1. Na2 O6 Te1 Ti1(11-20) surface (space group R-3, rhombohedral), 5.4 Å thick layer: HSE valence band maximum below the vacuum level 7.06 eV
2. alpha-Y2NCl3, neutral chlorine vacancy (3-fold site), periodic cell with 24 atoms: r²SCAN net μ_spin per cell 1 μ_B, max. atomic spin moment ms 0.079 μ_B
3. Au1 Cl4 K1(001) surface (space group P21/c, monoclinic), 18.1 Å thick layer: GGA-PBEsol E_surf 0.11 J/m^2
4. Hf2 N3 V1 (space group P-3m1, trigonal), neutral nitrogen vacancy (next to 6 Hf), periodic cell with 24 atoms: r²SCAN (remark: doubtful) average outward movement of the atoms coordinating the defect site -0.013 Å, maximum displacement of a host atom from its unrelaxed position 0.040 Å
5. ScRuC2 (space group P4/nmm): SevenNet-0 (machine-learned potential) atomic volume 11.6 Å³/atom
6. As2 Fe1 O1 (space group Pmc21, orthorhombic), neutral arsenic vacancy (4-fold site), 32-atom simulation cell, with respect to the elemental phases: r2SCAN+rVV10 formation energy 2.03 eV
7. Mo1 Pt2 Si3 (space group Pmc21, orthorhombic): r2SCAN+SOC density of states within about 0.4 eV of the Fermi energy 0.205 states/eV per atom
8. Ru1 Zn4(110) surface (space group I4/m, tetragonal), 13.2 Å thick layer: MACE-MPA-0 (machine-learned potential) E_surf 0.93 J/m^2
9. Ba4 Cu1 Pd1 Zn2(11-20) surface (space group P-6m2, hexagonal), 4.5 Å thick layer: r²SCAN average nearest-neighbour interatomic distance 2.795 Å, geometric slab thickness excluding atomic radii 2.985 Å, separation of the closest pair of atoms 2.425 Å
10. Br1 F2 K3 (space group Immm, orthorhombic), bromine-site sulfur, 1 of 5 replaced: r2SCAN+D4 net μ_spin per cell 1 μ_B, max. atomic spin moment ms 0.859 μ_B
11. K2FeGeTe4 (space group I-42m), Cr substituting for Fe, 1 in 4: GGA-PBEsol net μ_spin per cell 14 μ_B, max. atomic spin moment ms 3.247 μ_B
12. Al1 Au1 S2 (space group P2/c, monoclinic): r²SCAN ΔEf -0.83 eV atom⁻¹